Calculated properties

DFT (r2SCAN) run on rhombohedral As5 Ga2 In3 [#160] (remark: doubtful: the gap is so narrow that the bands may be crossed or inverted) finished: calculated smallest direct gap = 0.069 eV
DFT (PBEsol) run on orthorhombic Pt1 Ru2 Sc3 [#65] finished: incompressibility = 160 GPa
DFT (PBEsol) run on trigonal Au1 Ba2 Zn1 [#156] (remark: without LO-TO splitting) finished: highest phonon wavenumber at q = 0 (without LO–TO splitting) = 127 1/cm
hybrid DFT (HSE06) run on orthorhombic Al7 Cu1 [#47] (remark: doubtful) finished: density of states within about 0.2 eV of the Fermi energy = 0.289 states/eV per atom
MACE-MPA-0 (machine-learned potential) run on trigonal C3 Nb1 Ta4 V1 [#156] finished: E_form = -0.58 eV/atom
hybrid DFT (HSE06) run on monoclinic Cd1 Mg3 S2 Te3 Zn1 [#8], -2.4% biaxial strain in the (001) plane finished: calculated smallest direct gap = 2.167 eV
DFT (r2SCAN) run on rhombohedral As3 Ga1 In6 P4 [#160] finished: lowest Γ-point phonon frequency excluding acoustic modes (imaginary reported as negative) = 28.94 1/cm
DFT (r2SCAN) run on monoclinic Ag1 Au2 I1 Se3 Te1 [#8] finished: ⟨d_NN⟩ (I site, 2-fold coordination) = 2.841 angstrom
PBEsol on HSE06 bands+SOC run on trigonal Ca1 Mg2 S3 [#164] finished: mean mobility of electrons over crystal directions at 300 K = 65.19 cm² V⁻¹ s⁻¹, basal-plane electron mobility at 300 K = 65.30 cm² V⁻¹ s⁻¹, μ_e,∥c (300 K) = 64.97 cm² V⁻¹ s⁻¹
DFT (r2SCAN) run on Cu2GeS3 [Imm2] finished: volumetric mass density = 4.474 g/cm^3, mean distance to the closest neighbouring atom = 2.247 angstrom, cell length a = 3.749 angstrom, lattice constant b = 11.10 angstrom, lattice parameter c = 5.276 angstrom, shortest Cu–X distance (X any atom) = 2.273 angstrom [lab value: Cu2GeS3 (tetragonal): density 4.46 g/cm³ (experimental, not X-ray)]
DFT (r2SCAN) run on cubic Al3 Ru1 [#223] finished: bulk resistivity at room temperature = 16.1 micro-ohm cm
DFT (r2SCAN) run on rhombohedral Al5 As2 P3 [#160], +2.4% biaxial strain in the (0001) plane, other dimensions held finished: E(ε) − E(0) = 15.47 meV per atom, mean in-plane stress σ_∥ (positive = tensile) = 4.593 GPa
PET-OMat-S (machine-learned potential) run on tetragonal Ba3 Ca1 Se4 [#123], -3% uniaxial strain along [110] finished: atomic volume = 34.3 Å³/atom
BLYP run on orthorhombic Hf1 O1 Ti1 Zr1 [#71] finished: density of states within about 0.4 eV of the Fermi energy = 0.618 states/eV per atom
hybrid DFT (HSE06) run on tetragonal K1 Li1 O1 [#129] (remark: doubtful) finished: direction-averaged hole mass m_h (harmonic mean) = 1.944 m₀
HSE06+D3 run on monoclinic Al2 Br1 Cl1 S2 [#8], +1.2% biaxial strain in the (010) plane finished: atomic volume = 27.2 Å³/atom
SevenNet-l3i5+D3(BJ) (machine-learned potential) run on hexagonal xenon (Xe) [#194] finished: atomic volume = 62.4 Å³/atom
DFT (PBEsol) run on Li2NaInI4 [P2/m] finished: incompressibility = 20 GPa
DFT (PBEsol) run on Rb4H4TeS3 [P1], on the lattice of K4H4TeS3 (remark: doubtful) finished: low-frequency dielectric constant = 7.2
DFT (r2SCAN) run on rhombohedral N3 Ta1 Ti2 [#155] finished: volumetric mass density = 8.761 g/cm^3, mean distance to the closest neighbouring atom = 2.165 angstrom, cell length a = 5.037 angstrom, lattice parameter c = 8.249 angstrom, ⟨d_NN⟩ (Ti site, 6-fold coordination) = 2.172 angstrom
PET-OMat-S (machine-learned potential) run on rhombohedral Al1 As4 In4 Sb1 [#160] finished: Voigt–Reuss–Hill shear modulus = 23.77 GPa, E_Hill = 60.99 GPa, elastic tensor component C11 = 80.85 GPa, elastic tensor component C12 = 29.98 GPa, elastic tensor component C13 = 26.68 GPa, elastic tensor component C33 = 93.08 GPa
GAM run on trigonal C1 Si3 Sn4 [#156], +0.75% biaxial strain in the (0001) plane finished: density of states within about 0.2 eV of the Fermi energy = 0.082 states/eV per atom, E(ε) − E(0) = 1.019 meV per atom, mean in-plane stress σ_∥ (positive = tensile) = 1.039 GPa
r2SCAN-L run on trigonal lithium hexafluorotitanate (Li2TiF6) [#162] finished: E_form = -3.37 eV/atom
rSCAN run on tetragonal B1 Li1 S4 Si1 [#82] finished: calculated smallest direct gap = 3.435 eV
DFT (r2SCAN) run on rhombohedral Ba1 H6 Ir1 [#166] finished: lowest Γ-point phonon frequency excluding acoustic modes (imaginary reported as negative) = -2567 1/cm
DFT (PBEsol) run on HfZrV10 [C2/m], +0.8% biaxial strain in the (001) plane finished: atomic volume = 14.4 Å³/atom
AM05+SOC run on LaCuTe [P-6m2], on the lattice of LaPdTe finished: density of states within about 0.2 eV of the Fermi energy = 0.248 states/eV per atom, average v_F = 3.371 10⁵ m/s
hybrid DFT (HSE06) run on triclinic As1 Ga1 S1 Se3 [#1] finished: calculated smallest direct gap = 2.425 eV
DFT (r2SCAN) run on tetragonal cadmium sulphide (CdS) [#136] finished: calculated smallest direct gap = 1.721 eV [lab value: CdS (P63mc): band gap 2.45 eV (298 K)]
DFT (PBEsol) run on trigonal La1 P2 Pd2 Sr1 [#164] finished: incompressibility = 95 GPa
DFT (PBEsol) run on rhombohedral C1 Ga1 Sc2 [#160], on the lattice of Ti2GaC finished: product of resistivity and electron mean free path in the ab plane = 10.85 10⁻¹⁶ Ω m², ρλ product along [001] = 17.61 10⁻¹⁶ Ω m²
DFT (PBEsol) run on rhombohedral Ge1 Si3 Sn1 [#160] finished: lowest Γ-point phonon frequency excluding acoustic modes (imaginary reported as negative) = 47.51 1/cm, orientation-averaged phonon thermal conductivity at 300 K = 28.41 W m⁻¹ K⁻¹, lattice thermal conductivity perpendicular to the c axis at 300 K = 34.51 W m⁻¹ K⁻¹, mean κ_lat of the monoisotopic crystal at T = 300 K = 31.79 W m⁻¹ K⁻¹